Formula & System & Theory & Remark & Result \\
\hline
hydroxylated α-cristobalite SiO$_{2}$(101) with 4.9 single silanols per nm² & reaction O-Si(nPr)(OMe)2* + H → O-Si(OMe)2* + C3H8 (ligand's removal by a hydrogen atom; following O-H* + Si(nPr)(OMe)3 → O-Si(nPr)(OMe)2* + MeOH; the grafted Si is bonded to one O of the surface), A = 1.63 nm² per surface cell & HSE06-D3(BJ)//r2SCAN+rVV10 & not checked against measurements & adsorption energy of the reactant before it reacts (negative values mean binding) -0.01 eV; E$_{rxn}$ (separated products vs. separated reactants) -0.30 eV; energy change from separated reactants to products still adsorbed on the surface -0.63 eV; energy of desorption of the gaseous product 0.33 eV \\
otherwise H-passivated Si(110) surface & reaction P(SiH3)3(g) → P(SiH3)2* + SiH3* (dissociative adsorption) at two bonded surface atoms (bare Si and bare Si), A = 1.25 nm² per surface cell & rev-vdW-DF2//r2SCAN+rVV10 & not checked against measurements & adsorption energy of the reactant before it reacts (negative values mean binding) -1.12 eV; product energy referenced to the separated reactants -2.02 eV \\
Si$_{0.5}$Ge$_{0.5}$(100) surface with OH on the Si atom and H on the Ge atom of every dimer, on alternating sides of the dimer row & etch step (*Ge)(*GeH)(*Si)Si(OH) + HBr(g) → (*Ge)(*GeH)SiBr(OH) + *SiH (HBr breaking the Si-Si back bond), Si site with initial bond lengths Si–O 1.66 Å, Si–Si 2.36 Å, Si–Ge 2.40 and 2.47 Å, cleavage of the 2.36 Å bond, 1.22 nm² surface cell & RPBE//r2SCAN+rVV10 & not checked against measurements; one random arrangement of the alloy & ΔE$_{ads}$ prior to reaction (< 0 when bound) -0.09 eV \\
Cl-terminated Ge(111) & reaction H2(g) + Cl* → H* + HCl(g) (exchange with a surface group; the two bonds swap partners) at a surface Ge atom, A = 1.25 nm² per surface cell & r2SCAN+rVV10 & not checked against measurements & adsorption energy of the reactant before it reacts (negative values mean binding) -0.02 eV; E$_{rxn}$ (separated products vs. separated reactants) 0.54 eV; energy change from separated reactants to products still adsorbed on the surface 0.35 eV; energy of desorption of the gaseous product 0.19 eV \\